CdI2-type anhydrous magnesium chloride; SevenNet-0+D3(BJ) (machine-learned potential); ΔH_f -2.05 eV/atom [experiment: MgCl2 (R-3m): formation enthalpy = -631.2 kJ/mol]
tetragonal Mg2ZrSnO6 in No. 123; PBE; calculated electronic band gap 0.81 eV
Mg2Cd2Zn3O7 in R3m, +2.4% biaxial strain in the (0001) plane, other dimensions held; PBE (remark: doubtful: the gap is so narrow that the bands may be inverted); effective mass of electrons 0.13 m_0
TaMo4CN4 in P-6m2; PET-OMAD-S (machine-learned potential); Voigt–Reuss–Hill shear modulus 161.8 GPa; polycrystalline Young's modulus (Hill) 417.2 GPa; C11 527.1 GPa; C12 201.2 GPa; C13 220.7 GPa; C33 651.8 GPa